Computed values

## FeCo4Ga (P3m1)
r2SCAN results
average volume per atom: 11.4 A^3/atom

## PrCoGe (P4/nmm), non-spin-polarized
r2SCAN results
crystal density: 7.56 g/cm³
electronic density of states at the Fermi level N(EF): 0.778 per eV per atom

## Hf2TiN3 (I4/mmm)
r2SCAN results
compression modulus: 276 GPa

## Ba₄SrZr₅O₁₅ (R3̄m)
r2SCAN results
crystal density: 6.00 g/cm³
E_compound − E_competing phases: 11 meV per atom
energy of cohesion: 6.82 eV atom⁻¹